Simulation summary

formula & space group & method & bulk modulus K [GPa] \\
\hline
γ′-Fe4C & Pm-3m & MACE-MPA-0 (machine-learned potential) & 231 \\